Calculated properties

| compound | space group | case | functional | result |
|---|---|---|---|---|
| orthorhombic Si2H6O2S | Cmcm, #63 | - | DD-r²SCANH | calculated direct band gap 6.739 eV |
| CoNi2 | C2/m | -1% uniaxial strain along [010] | GGA-PBEsol | net magnetization 0.96 μ_B/atom |
| Na2CdMnCl6 | R3 | - | rMS-RPBEl | net magnetization 0.50 μ_B/atom |
| PdZn8 | I4/mmm | on the lattice of PdAu8 | DFT-LDA | DOS near EF (about ±0.2 eV) 0.378 states/eV per atom |
| monoclinic GaFeI6 | Cm, #8 | at 2 GPa | PBEsol0 | calculated Eg 2.31 eV |
| monoclinic Ca3BaGe4O12 | Pm, #6 | -3.6% biaxial strain in the (100) plane | LC-ωPBE | calculated direct band gap 9.174 eV |
| hexagonal ReNb2TaS8 | P-6m2, #187 | - | r²SCAN+D3(BJ) | volume 19.0 A^3/atom |
| trigonal Al5CuAgNi | P3m1, #156 | - | r2SCAN meta-GGA | calculated Eg 0.00 eV |